Computed values

According to DFT-PBEsol, Al3AgNiCo (space group I4/mmm) has an aggregate compressional wave velocity V_P of 5.873 km/s, a transverse wave speed c_T in a polycrystalline solid of 2.994 km/s and a Debye temperature from elastic constants of 425.2 K.